According to HSE06 on r2SCAN geometries, GaN:Al (P63mc, [Al] = 2.7×10²¹ cm⁻³, 6.25% of Ga sites) (periodic dopants in charge state q = 0, undoped lattice parameters from r2SCAN, w/o SOC) (remark: this method missed its lab check) has a computed doped-minus-undoped band gap difference using the host-like band edges of 0.090 eV.